Formula  Symmetry  System  Theory  Remark  Result
Na3AgPdPtSe4  Pmn21  -  HSE06  -  calculated minimum direct band gap 1.68 eV
LiNbRu2(311) slab  Fm-3m  -  r2SCAN  -  specific surface energy 2.25 J m-2
V9In2Bi  P-3c1  -  r2SCAN  -  elastic shear modulus 61 GPa; E 153 GPa
In5BiSe  P-3m1  -  r2SCAN+rVV10  -  calculated VBM–CBM gap 0.00 eV
Sr2MnO4  I4/mmm  -  r2SCAN+U  -  elastic shear modulus 85 GPa; E 212 GPa
Tl2CdSnTe4  I-42m  -  r2SCAN+rVV10  -  formation energy -0.39 eV atom⁻¹
Ti2Si2O7  P21/c  -  r2SCAN+U  -  D_calc 3.62 g/cm³; decomposition energy ΔE_d (compound minus competing phases) -1 meV atom⁻¹
CaMoO3  P21/m  -  r2SCAN+rVV10  -  max. atomic moment 0.77 μB; J_s 0.00 T; energy by which FM order is favored over the best competing order -106 meV per magnetic atom
NaCaMgAlSi4O12(110) slab  C2  -  r2SCAN  may be polar  specific surface energy 1.25 J m-2
AcNiSb(100) slab  F-43m  no spin  r2SCAN  -  ionisation energy 3.31 eV
Co2Pd7Te6  C2  -  r2SCAN  -  max. atomic moment 1.80 μB; J_s 0.00 T; modulus of the electron spin polarization P(E_F) 0.00 %; energy by which FM order is favored over the best competing order -46 meV per magnetic atom
hexagonal Mn3Ge(21-30) slab  P63/mmc  -  r2SCAN  -  specific surface energy 1.43 J m-2